Computed values

When cubic hafnium(IV) oxide (Fm-3m) is calculated with LDA (remark: without LO-TO splitting), the top zone-centre optical mode is 603 1/cm. As measured, HfO2 (monoclinic, P21/c) has a highest zone-centre phonon of 774 cm⁻¹ (highest Raman-active mode, Raman spectroscopy).
We ran MACE-MPA-0 (machine-learned potential) on ZnAu2Al (P4/mmm) and found that its V/N is 16.3 Å³/atom.
When AgGeSb (P213) is calculated with LDA (remark: doubtful), the density of states within about 0.4 eV of the Fermi energy is 0.522 states/eV per atom.
When YCu2In (Fm-3m) (on the lattice of HfCu2In) is calculated with r²SCAN, the EPC constant λ is 0.240 and the average distance an electron travels between collisions at 300 K is 13.30 nm.
When ordered IrPTe0.25Se0.75 (R3) is calculated with r²SCAN, the formation enthalpy is -0.68 eV per atom.
We ran r²SCAN on Ca3BAsO3 (P63/mmc) and found that its V/N is 16.9 Å³/atom.
We ran GAM on Ba2BiInS5 (Cmc21) and found that its calculated electronic band gap is 1.77 eV. Experiment gives it an optical gap of 1.55 eV (powder, 298 K, diffuse reflectance).
We ran GGA-PBEsol on BaZn2N2 (P-3m1) (remark: without LO-TO splitting) and found that its top zone-centre optical mode is 460 1/cm.